{"formula": "PdTe2", "sg": "P-3m1, no. 164", "case": "crystal structure from r2SCAN", "xc": "LAK", "remark": "without dispersion, so weakly bound layers or chains may lie too far apart", "areal ballistic conductance for transport normal to the (0001) plane [×10¹⁵ S/m²]": 0.531, "areal ballistic conductance for transport normal to the (10-10) plane [×10¹⁵ S/m²]": 0.551, "areal ballistic conductance for transport normal to the (11-20) plane [×10¹⁵ S/m²]": 0.556, "areal ballistic conductance for transport normal to the (10-11) plane [×10¹⁵ S/m²]": 0.539}